According to DFT-r2SCAN, Na₃Ag₃W₂O₆F₆ (space group R3̄, No. 148) has a splitting of the top two valence bands of 0.04 eV.

At the r²SCAN+rVV10 level, CsK2Na3Cl6 (space group C2/m) shows a splitting of the top two valence bands of 0.02 eV.

At the DFT-r2SCAN level, γ-eucryptite (LiAlSiO₄) shows a splitting of the top two valence bands of 0.00 eV.

According to r²SCAN+rVV10, CsCu₃S₂ (space group P3̄m1, No. 164) has a splitting of the top two valence bands of 0.00 eV.

At the DFT-r2SCAN level, SmYO₂S (space group P3m1, No. 156) shows a splitting of the top two valence bands of 0.00 eV.

At the DFT-r2SCAN level, LiScPtSi (space group F4̄3m, No. 216) shows a splitting of the top two valence bands of 0.46 eV.

At the r²SCAN+rVV10 level, C₃H₇ClFN (space group P2₁/c, No. 14) shows a splitting of the top two valence bands of 0.00 eV.

According to DFT-r2SCAN, aluminium tantalate (AlTaO₄) (space group Pnc2, No. 30) has a splitting of the top two valence bands of 0.27 eV.

At the DFT-r2SCAN level, BaYGa₃O₇ (space group Cmm2, No. 35) shows a splitting of the top two valence bands of 0.00 eV.

According to r²SCAN+rVV10, C₁₀H₈N₂O₂ (space group Pc, No. 7) has a splitting of the top two valence bands of 0.00 eV.

At the DFT-r2SCAN level, La₂PdN₂ (space group I4/mmm, No. 139) shows a splitting of the top two valence bands of 0.00 eV.

According to r²SCAN+rVV10, Cs₂Hg₃S₄ (space group Ibam, No. 72) has a splitting of the top two valence bands of 0.00 eV.

According to DFT-r2SCAN, SrAg2F4 (space group Cmmm) has a splitting of the top two valence bands of 0.08 eV.

According to r²SCAN+rVV10, C₁₆H₁₆BrNO₅ (space group P2₁, No. 4) has a splitting of the top two valence bands of 0.00 eV.

At the r²SCAN+rVV10 level, KSrGeCl₅ (space group C2/c, No. 15) shows a splitting of the top two valence bands of 0.00 eV.

At the r²SCAN+rVV10 level, C₁₀H₁₀N₂O₆ (space group P2₁/c, No. 14) shows a splitting of the top two valence bands of 0.32 eV.

At the DFT-r2SCAN level, AgInS2 (space group Pna21) shows a splitting of the top two valence bands of 0.00 eV.

According to r²SCAN+rVV10, Na₃ScSb₂Se₆ (space group C2/m, No. 12) has a splitting of the top two valence bands of 0.85 eV.

At the DFT-r2SCAN level, Li3InF6 (space group P21/c) shows a splitting of the top two valence bands of 0.00 eV.

At the DFT-r2SCAN level, Cu2TiS3 (space group C2/m) shows a splitting of the top two valence bands of 0.01 eV.

According to DFT-r2SCAN, Pr2SbO5F (space group P21/c) has a splitting of the top two valence bands of 0.00 eV.

According to DFT-r2SCAN, Rb₂Mo₃O₉(SeO₃) (space group P6₃, No. 173) has a splitting of the top two valence bands of 0.00 eV.

According to DFT-r2SCAN, Ca2LaAgF8 (space group I4/mmm) has a splitting of the top two valence bands of 0.00 eV.

At the DFT-r2SCAN level, Ag2ZnF4 (space group Pbam) shows a splitting of the top two valence bands of 0.00 eV.

At the DFT-r2SCAN level, gallium orthoarsenate (GaAsO₄) (space group C222₁, No. 20) shows a splitting of the top two valence bands of 0.00 eV.

According to DFT-r2SCAN, Sr6HoSc(BO3)6 (space group R-3) has a splitting of the top two valence bands of 0.00 eV.

At the DFT-r2SCAN level, KHgP3O9 (space group P212121) shows a splitting of the top two valence bands of 0.00 eV.

According to r²SCAN+rVV10, CdIn2Se4 (space group P-42m) has a splitting of the top two valence bands of 0.00 eV.

According to r²SCAN+rVV10, K₂TiBr₄Cl₂ (space group C2/m, No. 12) has a splitting of the top two valence bands of 0.16 eV.

At the DFT-r2SCAN level, CaGa2O(BO3)2 (space group R32) shows a splitting of the top two valence bands of 0.00 eV.

At the DFT-r2SCAN level, indium(III) sulfide (In₂S₃) (space group I4₁/amd, No. 141) shows a splitting of the top two valence bands of 0.00 eV.

According to DFT-r2SCAN, Ca₂SeF₂ (space group I4/mmm, No. 139) has a splitting of the top two valence bands of 1.24 eV.